Simulation summary

formula; symmetry; functional; result
Bi3 Cd2 Li4 Mg2 Sb1; Fmm2, No. 42; DFT-PBEsol; formation energy -0.37 eV atom⁻¹
IrAl7; Cmmm; DFT (LDA); average DOS within approximately ±0.2 eV of the Fermi level 0.321 states/eV per atom
Ge1 Ni1 Pd1; P4/nmm, No. 129; DFT-PBEsol; "300 K lattice-scattering resistivity in the basal plane 11.60 μΩ cm; phonon resistivity ρ_ph parallel to c at room temperature 12.49 μΩ cm; electron-phonon mass enhancement parameter λ 0.119; electron mean free path λ (300 K) 25.29 nm"
lithium aluminum disulfide (LiAlS2); P6_3/mmc, No. 194; DFT-r2SCAN; "ρ 2.089 g/cm3; mean nearest-neighbour distance 2.296 Å; a 3.563 Å; unit cell dimension c 14.18 Å; mean bond length between the Li site and its 2 nearest neighbours 2.251 Å"